We ran HISS on V6WFe (space group Amm2) (+0.5% biaxial strain in the (001) plane) and found that its calculated bandgap energy is 0.00 eV.